Calculations on the reaction Ru(tmm)(CO)3* → Ru(tmm)(CO)2* + CO* on Ru(0001) precovered with 5.0 O per nm² (1.59 nm² cell, tmm: trimethylenemethane) with rev-vdW-DF2 yield a ruthenium-carbon distance in the activated complex (bond being broken) of 2.97 Å, a ν_imag of the transition state (magnitude, slab frozen) of 84 1/cm, a transition-state net Bader charge of the adsorbate of -0.64 e and a zero-point vibrational energy correction to the forward reaction barrier of -0.01 eV.